Calculated properties

PET-OMat-S (machine-learned potential) run on Ba2Ag (I4/mcm) finished: elastic stiffness c44 = 5.20 GPa, Hill-averaged Poisson ratio = 0.266, isotropic aggregate VP = 2.168 km s⁻¹, transverse elastic wave velocity in the polycrystal = 1.224 km s⁻¹, elastic-constant Debye temperature TD = 114.5 K
DFT (PBEsol) run on magnesium selenide (R3m, #160), uniaxial strain ε = +3% along [1-100] (remark: without LO-TO splitting) finished: highest-frequency Γ mode without LO–TO splitting = 302 cm^-1
DFT (PBEsol) run on LaRh2Zn4 (I4/mmm, #139) finished: compression modulus = 130 GPa
r2SCAN meta-GGA run on AlNi2Rh (P4/mmm, #123), lattice parameters set to Pt2RhAl values finished: net spin moment = 0.39 μ_B/atom
r2SCAN meta-GGA run on KTl2InF4 (Pm) finished: direction-averaged optical dielectric constant = 3.886, polarization-averaged long-wavelength refractive index = 1.971
r2SCAN meta-GGA run on AgBiCl6Fr2 (Fm-3m, #225) finished: cell volume per atom = 32.0 A^3/atom
PET-MAD-S 1.6+D3(BJ) (machine-learned potential) run on LaHBrI (P63mc) finished: elastic stiffness c44 = 6.85 GPa, Hill-averaged Poisson ratio = 0.240
r2SCAN meta-GGA run on Cu3InO6Y2 (C2/m, #12) (remark: without LO-TO splitting) finished: highest-frequency Γ mode without LO–TO splitting = 673 cm^-1
HSE06 hybrid DFT run on anti-NiAs-type niobium nitride, uniaxial strain ε = +0.75% along [1-100] finished: lowest zone-center optical phonon frequency (negative if imaginary) = 176.2 cm^-1
r²SCAN+D3(BJ) run on ordered Ti0.5Zr0.5SSe (P-3m1, #164), at a pressure of 6 GPa finished: lowest zone-center optical phonon frequency (negative if imaginary) = 50.12 cm^-1
r2SCAN meta-GGA run on AsBeNa (P4/nmm, #129) finished: harmonic mean of the directional hole effective masses = 0.307 m0
r2SCAN meta-GGA run on Mg2ZnCdTe4 (Pm), -2.4% biaxial strain in the (001) plane finished: lattice parameter a = 7.241 Å, unit cell dimension b = 4.403 Å, length of lattice vector c = 8.027 Å, volumetric mass density = 4.781 g cm⁻³, avg. NN distance rNN = 2.708 Å, shortest Cd–neighbor distance in the first coordination shell = 2.798 Å
vdW-DF3-opt1 run on copper zinc silicon sulfide (Pc, #7), uniaxial strain ε = +2% along [100] finished: strain energy = 2.885 meV/atom, tension-positive uniaxial stress = 2.903 GPa
optB86b-vdW run on AgCuMo6 (Pm-3, #200) finished: density of states within about 0.2 eV of the Fermi energy = 0.841 states/eV per atom
r2SCAN meta-GGA run on Hg2STe (P3m1), on the lattice of Cd2STe finished: avg. NN distance rNN = 2.622 Å, mean distance between the mercury site and the 4 closest atoms = 2.699 Å
DFT (PBEsol) run on Au2CuFrSe2 (C2/m, #12), uniaxial strain ε = +1% along [010] (remark: without LO-TO splitting) finished: highest-frequency Γ mode without LO–TO splitting = 305 cm^-1
DFT-LDA run on LiAgNb2O6 (R3) finished: formation enthalpy = -2.58 eV/atom
DFT (PBEsol) run on titanium aluminide (Pnma, #62) finished: formation enthalpy = -0.39 eV/atom [measured: TiAl (P4/mmm): formation enthalpy -17.4 kcal/mol, or -0.377 eV/atom (298 K)]
DFT (PBEsol) run on Ni3CuSn2 (P6/mmm) finished: room-temperature resistivity = 7.5 micro-ohm cm
DFT (PBEsol) run on AlN2Nb4Zn (P-6m2, #187) finished: cell volume per atom = 13.9 A^3/atom
DFT (PBEsol) run on CdLaZnIn2 (I4mm) finished: room-temperature resistivity = 21.4 micro-ohm cm
DFT (PBEsol) run on Si2CGe (I-42d) finished: cell volume per atom = 14.8 A^3/atom
r²SCAN+SOC run on CN2Nb2Ta (Cm, #8) finished: formation enthalpy = -1.01 eV/atom
HSE06 hybrid DFT run on Hf2Se4SnTe2 (P3m1, #156) finished: calculated E_gap = 0.00 eV
HSE06 hybrid DFT run on Ga2Ru3W (P4/mmm, #123) finished: density of states within about 0.4 eV of the Fermi energy = 0.368 states/eV per atom, maximum phonon frequency at Γ (simulation cell) = 258.6 cm^-1
OFR2 run on CaFeCoSiP (Imm2) finished: cell volume per atom = 14.2 A^3/atom
DFT (PBEsol) run on BaCaSr2Zn (P4/mmm, #123) finished: density of states within about 0.2 eV of the Fermi energy = 1.290 states/eV per atom, Hill shear modulus = 8.06 GPa, Young's modulus (Voigt–Reuss–Hill average) = 20.83 GPa, elastic stiffness c11 = 28.88 GPa, elastic stiffness c12 = 10.50 GPa, elastic stiffness c13 = 10.15 GPa
PET-OMAD-S (machine-learned potential) run on CdZnIn4O8 (F-43m) finished: cell volume per atom = 13.3 A^3/atom
r2SCAN meta-GGA run on zinc telluride, +2.25% biaxial (111) strain at constant perpendicular cell length finished: avg. NN distance rNN = 2.668 Å, shortest Te–neighbor distance in the first coordination shell = 2.668 Å, maximum distance from Te to its first-shell neighbors = 2.693 Å
HSE06 hybrid DFT run on Rh5Zn (P4/mmm, #123), (001) biaxial strain, ε = +2.4% finished: calculated E_gap = 0.00 eV
HSE06 hybrid DFT run on HfIr2Y (P4/mmm, #123) (remark: doubtful: it includes the strain energy of another functional's geometry) finished: formation enthalpy = -1.02 eV/atom
r2SCAN meta-GGA run on ordered Ta2.5Nb0.5C2 (P4/m, #83), at a pressure of 1.5 GPa finished: lattice parameter a = 6.175 Å, length of lattice vector c = 3.142 Å, volumetric mass density = 14.50 g cm⁻³, avg. NN distance rNN = 2.315 Å, shortest C–neighbor distance in the first coordination shell = 2.306 Å, maximum distance from C to its first-shell neighbors = 2.627 Å